DFT results

When Hf3 Se6 Te2 Zr1 [Cm] is calculated with r2SCAN+D3(BJ), the lattice constant a is 14.40 Å, the lattice constant b is 3.814 Å, the lattice constant c is 13.21 Å, the density is 6.969 g/cm³, the mean distance to the nearest neighbour is 2.693 Å and the β of the conventional cell is 117.1 °.
We ran r2SCAN meta-GGA on sulfur-site nitrogen (4-fold site) in Pd3 S8 [R-3] (1-in-24 replacement) and found that its lattice constant a is 8.345 Å, its lattice constant c is 9.778 Å, its mean distance from the doped site to its nearest neighbour is 1.555 Å and its change in volume per atom is -2.402 %.
We ran HSE06 hybrid DFT on Be2 P2 Sr1 [I4/mmm] and found that its lattice constant a is 3.664 Å, its lattice constant c is 12.45 Å, its density is 3.331 g/cm³, its mean distance to the nearest neighbour is 2.416 Å and its shortest distance between two atoms is 2.224 Å.
We ran r2SCAN meta-GGA on chromium-site antimony (site 2 of 2) in Au1 C2 Cr4 Ge1 [P-6m2] (1-in-16 replacement) (remark: doubtful: the cells may be in different spin or electronic states, so their differences needn't come from the stated change) and found that its lattice constant a is 3.025 Å, its lattice constant c is 12.94 Å, its mean distance from the doped site to its 3 nearest neighbours is 2.468 Å and its change in volume per atom is 13.15 %.
We ran r2SCAN meta-GGA on gallium-site zinc in Ga1 W3 [Pm-3n] (1-in-8 replacement) and found that its lattice constant a is 4.971 Å, its mean distance from the doped site to its 12 nearest neighbours is 2.772 Å and its change in volume per atom is -0.098 %.
We ran r2SCAN meta-GGA on As1 Mg1 Pd2 [Pnma] and found that its lattice constant a is 6.659 Å, its lattice constant b is 7.120 Å and its lattice constant c is 5.616 Å.
When Mn substituting for Mo (site 2 of 4) in MoRu2 [P3m1] (8.33% Mn) is calculated with DFT (PBEsol), the lattice constant a is 2.721 Å, the lattice constant c is 25.95 Å, the mean distance from the doped site to its 12 nearest neighbours is 2.672 Å and the change in volume per atom is -0.916 %.
When tantalum-site chromium (6-fold site) in N1 Ta1 [P-62m] (16.7% Cr-doped) is calculated with r2SCAN meta-GGA, the lattice constant a is 5.171 Å, the lattice constant c is 2.877 Å and the change in volume per atom is -2.248 %.
We ran r2SCAN+D3(BJ) on selenium-site phosphorus (site 2 of 4) in Mo1 Se8 Ta2 W1 [P-6m2] (1-in-32 replacement) and found that its lattice constant a is 3.378 Å, its lattice constant c is 25.82 Å, its mean distance from the doped site to its 3 nearest neighbours is 2.404 Å and its change in volume per atom is -0.241 %.
When In5 Mg4 Zn1 [P-1] is calculated with r2SCAN meta-GGA, the lattice constant a is 5.412 Å, the lattice constant b is 6.309 Å, the lattice constant c is 7.178 Å, the density is 5.490 g/cm³, the mean distance to the nearest neighbour is 3.060 Å and the shortest distance between two atoms is 3.046 Å.
When As1 Cd1 Sb1 Sr2 [Cmc21] is calculated with r2SCAN meta-GGA, the lattice constant a is 4.591 Å, the lattice constant b is 17.12 Å and the lattice constant c is 8.025 Å.
When As4 La2 Ni3 Pd1 [P-4m2] is calculated with r2SCAN meta-GGA, the lattice constant a is 4.310 Å and the lattice constant c is 9.512 Å.
We ran DFT (PBEsol) on a (11-20) film of Ba4CaTe5 (about 10 Å thick ({110} on the underlying cubic axes)) and found that its lattice constant a is 8.340 Å, its lattice constant b is 19.89 Å, its mean distance to the nearest neighbour is 3.261 Å and its height between the outermost atoms is 7.417 Å.
We ran r2SCAN meta-GGA on Al5 As3 Ga3 P5 [Cm] and found that its lattice constant a is 25.70 Å, its lattice constant b is 3.924 Å, its lattice constant c is 6.788 Å and its β of the conventional cell is 94.99 °.
We ran DFT (PBEsol) on Cu1 La3 [Imm2] and found that its lattice constant a is 3.598 Å, its lattice constant b is 10.88 Å and its lattice constant c is 5.755 Å.
When iodine-site selenium in I1 In1 Te1 [C2/m] (1-in-12 replacement) is calculated with r2SCAN+D3(BJ), the lattice constant a is 15.79 Å, the lattice constant b is 4.382 Å, the lattice constant c is 7.523 Å, the mean distance from the doped site to its nearest neighbour is 2.525 Å and the change in volume per atom is -0.828 %.
We ran r2SCAN meta-GGA on aluminum-site gallium (next to 6 Al, 1 Pt and 7 Rh) in Al6 Pt1 Rh5 [C2/m] (1-in-18 replacement) and found that its lattice constant a is 4.141 Å, its lattice constant b is 12.41 Å, its lattice constant c is 6.273 Å, its mean distance from the doped site to its 14 nearest neighbours is 2.774 Å and its change in volume per atom is 0.128 %.
We ran r2SCAN meta-GGA on Al2 Co1 Mn1 Rh2 Ti2 [P-4m2] and found that its lattice constant a is 4.198 Å and its lattice constant c is 5.952 Å.
We ran DFT (PBEsol) on Cu1 Ni2 Pt1 Ru4 [P4mm] and found that its lattice constant a is 2.623 Å, its lattice constant c is 14.70 Å, its density is 12.81 g/cm³, its mean distance to the nearest neighbour is 2.570 Å and its mean distance from Ni to its 12 nearest neighbours is 2.573 Å.
We ran r2SCAN+D3(BJ) on HfZrVTe6 [R3] and found that its lattice constant a is 6.703 Å, its lattice constant c is 20.05 Å, its density is 6.935 g/cm³, its mean distance to the nearest neighbour is 2.801 Å and its mean distance from Te to its 3 nearest neighbours is 2.838 Å.
We ran r2SCAN meta-GGA on Co substituting for Pt in MgLaPtGe2 [I-4m2] (1 in 5) and found that its lattice constant a is 4.242 Å, its lattice constant c is 11.03 Å, its mean distance from the doped site to its 4 nearest neighbours is 2.437 Å and its change in volume per atom is -1.007 %.
When selenium-site phosphorus (next to 1 Mg and 3 Zn) in Mg2 Se3 Te1 Zn2 [Cm] (1-in-12 replacement) is calculated with r2SCAN meta-GGA, the lattice constant a is 13.87 Å, the lattice constant b is 4.106 Å, the lattice constant c is 7.350 Å, the mean distance from the doped site to its 4 nearest neighbours is 2.358 Å and the change in volume per atom is -0.776 %.
When Al2 N1 P1 [Cm] is calculated with r2SCAN meta-GGA, the lattice constant a is 11.43 Å, the lattice constant b is 3.462 Å and the lattice constant c is 6.058 Å.
When CoHfF6 [R-3] is calculated with DFT (PBEsol), the lattice constant a is 5.681 Å and the lattice constant c is 13.78 Å.
We ran r2SCAN meta-GGA on In substituting for Zn in Zn3Al2Se6 [R3] (8.33% In) and found that its lattice constant a is 6.927 Å, its lattice constant c is 19.46 Å, its mean distance from the doped site to its 4 nearest neighbours is 2.730 Å and its change in volume per atom is 2.190 %.
When Al1 Ti8 [I4/mmm] is calculated with r2SCAN meta-GGA, the lattice constant a is 8.764 Å and the lattice constant c is 3.994 Å.
We ran DFT (PBEsol) on a (110) film of InGaAs2 (about 8 Å thick) and found that its lattice constant a is 7.170 Å, its lattice constant b is 7.170 Å, its mean distance to the nearest neighbour is 2.485 Å and its height between the outermost atoms is 6.942 Å.
We ran r2SCAN meta-GGA on Mo7 Nb4 Pb1 Ti4 [Immm] (dopants on nearby sites) and found that its lattice constant a is 8.971 Å, its lattice constant b is 9.232 Å, its lattice constant c is 12.93 Å and its shortest distance between the two Pb atoms is 3.430 Å.
We ran r2SCAN meta-GGA on tin-site arsenic in Hf3 Mn1 Sn2 Zr3 [P-62m] (16.7% As-doped) and found that its lattice constant a is 7.788 Å, its lattice constant c is 3.569 Å, its mean distance from the doped site to its 9 nearest neighbours is 2.909 Å and its change in volume per atom is -1.551 %.
When Ba2Bi2O2Te3 [C2/m] is calculated with r2SCAN meta-GGA, the lattice constant a is 14.70 Å, the lattice constant b is 4.402 Å, the lattice constant c is 10.08 Å, the density is 6.645 g/cm³, the mean distance to the nearest neighbour is 2.572 Å and the β of the conventional cell is 122.0 °.
We ran r2SCAN meta-GGA on a two-dimensional crystal of Hf1 S1 Se3 Zr1 and found that its lattice constant a is 3.765 Å, its lattice constant b is 6.511 Å and its height between the outermost atoms is 3.147 Å.
When a (001) film of Mn3P (about 9 Å thick) is calculated with DFT (PBEsol) (remark: not the ground state; doubtful), the lattice constant a is 3.442 Å, the lattice constant b is 14.80 Å, the mean distance to the nearest neighbour is 2.262 Å and the height between the outermost atoms is 7.222 Å.